DFT results

Calculations on the reaction SiH2Cl2(g) → SiHCl2* + H* (dissociative adsorption; SiHCl2 goes to the Ge atom and H to the Si atom) at neighbouring atoms of two dimers in one row (bare Si and bare Ge) on clean Si(001)-2x1 (cell cross-section 2.36 nm² parallel to the surface) with transition-state theory on RPBE//r2SCAN+rVV10 (remark: r2SCAN+rVV10 missed its lab check on barriers; the path was followed in a higher electronic state) yield a log10 of the rate in s⁻¹ per unoccupied site for gas-phase reactant at 1 Torr crossing the barrier at 400 °C of -3.7, a log10 of the rate in s⁻¹ per unoccupied site for gas-phase reactant at 1 Torr crossing the barrier at 600 °C of -2.5, a log10 of the rate in s⁻¹ per unoccupied site for gas-phase reactant at 1 Torr crossing the barrier at 800 °C of -1.7 and a log10 of the rate in s⁻¹ per unoccupied site for gas-phase reactant at 1 Torr crossing the barrier at 1000 °C of -1.2.

Calculations on the reaction O-InMe2* + O3 → O-InMe(CH2-OOOH)* (oxidant's insertion; following O-H* + InMe3 → O-InMe2* + CH4; the grafted In is bonded to one O and one OH of the surface) on α-cristobalite SiO2(101) with 4.9 single silanols per nm² (1.63 nm² cell) with transition-state theory on rev-vdW-DF2//r2SCAN+rVV10 (remark: not checked against measurements; one determinant describes ozone poorly) yield a log10 of the rate in s⁻¹ per unoccupied site for gas-phase reactant at 1 Torr crossing the barrier at 100 °C of -3.8, a log10 of the rate in s⁻¹ per unoccupied site for gas-phase reactant at 1 Torr crossing the barrier at 200 °C of -2.5, a log10 of the rate in s⁻¹ per unoccupied site for gas-phase reactant at 1 Torr crossing the barrier at 300 °C of -1.7 and a log10 of the rate in s⁻¹ per unoccupied site for gas-phase reactant at 1 Torr crossing the barrier at 400 °C of -1.1.

Calculations on the reaction SiH2Cl2(g) → SiH2Cl* + Cl* (dissociative adsorption) at neighbouring atoms of two dimers in one row (bare Si and bare Si) on otherwise H-terminated Si(001)-(2×1) (cell cross-section 2.36 nm² parallel to the surface) with transition-state theory on rev-vdW-DF2//r2SCAN+rVV10 (remark: r2SCAN+rVV10 missed its lab check on barriers) yield a log10 of the rate in s⁻¹ per unoccupied site for gas-phase reactant at 1 Torr crossing the barrier at 400 °C of 2.7, a log10 of the rate in s⁻¹ per unoccupied site for gas-phase reactant at 1 Torr crossing the barrier at 600 °C of 2.5, a log10 of the rate in s⁻¹ per unoccupied site for gas-phase reactant at 1 Torr crossing the barrier at 800 °C of 2.4, a log10 of the rate in s⁻¹ per unoccupied site for gas-phase reactant at 1 Torr crossing the barrier at 1000 °C of 2.4, a log10 of the rate coefficient in s⁻¹ for crossing the barrier out of the adsorbed state at 400 °C of 10.9 and a log10 of the rate coefficient in s⁻¹ for crossing the barrier out of the adsorbed state at 600 °C of 11.1.

With transition-state theory on HSE06-D3(BJ)//r2SCAN+rVV10, we obtain for the reaction O-W(NtBu)2(NMe2)* + H2O → O-W(NtBu)2(OH)* + HNMe2 (co-reactant's ligand exchange; following O-H* + W(NtBu)2(NMe2)2 → O-W(NtBu)2(NMe2)* + HNMe2; the grafted W is bonded to one O and one OH of the surface) on amorphous InGaZnO4 with 6.9 OH per nm² (1.16 nm² cell) (remark: r2SCAN+rVV10 missed its lab check on barriers; a higher saddle may lie on the way; one patch of a glass that a learned potential made) a log10 of the rate in s⁻¹ per unoccupied site for gas-phase reactant at 1 Torr crossing the barrier at 200 °C of -3.2, a log10 of the rate in s⁻¹ per unoccupied site for gas-phase reactant at 1 Torr crossing the barrier at 300 °C of -2.4, a log10 of the rate in s⁻¹ per unoccupied site for gas-phase reactant at 1 Torr crossing the barrier at 400 °C of -1.9, a log10 of the rate coefficient in s⁻¹ for crossing the barrier out of the adsorbed state at 100 °C of -4.9, a log10 of the rate coefficient in s⁻¹ for crossing the barrier out of the adsorbed state at 200 °C of -1.3 and a log10 of the rate coefficient in s⁻¹ for crossing the barrier out of the adsorbed state at 300 °C of 1.1.

With transition-state theory on ωB97M-V//r2SCAN+rVV10, we obtain for the etch step HF(g) → F (on 1 Ti) + H (on 1 O) (HF splitting its H-F bond, starting over Ti and O) on bare anatase TiO2(101) (1.16 nm² cell) (remark: not checked against measurements) a base-10 logarithm of the forward rate per unoccupied site in s⁻¹, from the gas at 1 Torr, 600 °C of 4.9, a log10 of the unimolecular rate constant in s⁻¹ at 25 °C, adsorbed state to transition state of 9.6, a log10 of the unimolecular rate constant in s⁻¹ at 250 °C, adsorbed state to transition state of 10.7 and a log10 of the unimolecular rate constant in s⁻¹ at 600 °C, adsorbed state to transition state of 11.4.

With transition-state theory on r2SCAN+rVV10, we obtain for the etch step NF3(g) → F (on 1 Pt) + NF2 (on 1 Pt) (NF3 breaking its N-F bond) on uncovered Pt(111) surface (simulation cell with a 1.07 nm² cross-section parallel to the surface) (remark: not checked against measurements; its electronic state is in doubt) a base-10 logarithm of the forward rate per unoccupied site in s⁻¹, from the gas at 1 Torr, 25 °C of 2.5, a base-10 logarithm of the forward rate per unoccupied site in s⁻¹, from the gas at 1 Torr, 250 °C of 2.2, a base-10 logarithm of the forward rate per unoccupied site in s⁻¹, from the gas at 1 Torr, 600 °C of 2.3, a log10 of the unimolecular rate constant in s⁻¹ at 25 °C, adsorbed state to transition state of 8.3, a log10 of the unimolecular rate constant in s⁻¹ at 250 °C, adsorbed state to transition state of 10.0 and a log10 of the unimolecular rate constant in s⁻¹ at 600 °C, adsorbed state to transition state of 11.0.

With transition-state theory on HSE06-D3(BJ)//r2SCAN+rVV10, we obtain for the reaction Ge2H6(g) → GeH3* + GeH3* (dissociative adsorption; GeH3 goes to the Ge adatom and GeH3 to the Ge rest atom) at an adatom and the nearest rest atom (bare Ge and bare Ge) on 2×2 adatom structure of clean Ge(111) (cell cross-section 1.66 nm² parallel to the surface) (remark: r2SCAN+rVV10 missed its lab check on barriers) a log10 of the rate in s⁻¹ per unoccupied site for gas-phase reactant at 1 Torr crossing the barrier at 300 °C of -1.0, a log10 of the rate in s⁻¹ per unoccupied site for gas-phase reactant at 1 Torr crossing the barrier at 400 °C of -0.5, a log10 of the rate in s⁻¹ per unoccupied site for gas-phase reactant at 1 Torr crossing the barrier at 500 °C of -0.1, a log10 of the rate coefficient in s⁻¹ for crossing the barrier out of the adsorbed state at 300 °C of 4.6, a log10 of the rate coefficient in s⁻¹ for crossing the barrier out of the adsorbed state at 400 °C of 5.7 and a log10 of the rate coefficient in s⁻¹ for crossing the barrier out of the adsorbed state at 500 °C of 6.5.

Calculations on the reaction H2(g) + CH3* → H* + CH4(g) (exchange with a surface group; the molecule's H atom bonds to the surface group's C atom, and the rest of the molecule stays on the surface) at a surface In atom on otherwise clean InP(001)-2×4 with mixed dimers (a neighbouring P bears H, 2.77 nm² cell) with transition-state theory on r2SCAN+rVV10 (remark: not checked against measurements) yield a log10 of the rate in s⁻¹ per unoccupied site for gas-phase reactant at 1 Torr crossing the barrier at 400 °C of -9.2, a log10 of the rate in s⁻¹ per unoccupied site for gas-phase reactant at 1 Torr crossing the barrier at 550 °C of -6.8 and a log10 of the rate in s⁻¹ per unoccupied site for gas-phase reactant at 1 Torr crossing the barrier at 700 °C of -5.1.